[r²SCAN] brookite TiO2 (space group Pbca), (210) face, on: cation: adsorption energy of H2O on a metal or metalloid ion = -1.16 eV, adsorption energy of NH3 on a metal or metalloid ion = -1.25 eV, adsorption energy of H2O on a metal or metalloid ion less that of NH3 = 0.09 eV